Simulation summary

Task: estimate the PBE result for CO<sub>2</sub> in P6<sub>2</sub>22, No. 180.
Answer: lowest q = 0 optical phonon frequency ν<sub>opt</sub> (minus sign if imaginary) -237.6 cm⁻¹, average electronic part of the relative permittivity 3.339, zero-frequency electronic refractive index (directional average) 1.827 and signed birefringence (n<sub>ε</sub> − n<sub>ω</sub>) -0.003
Experimentally, CO2 (cubic) has a refractive index of 1.4 (at 589 nm, solid CO2).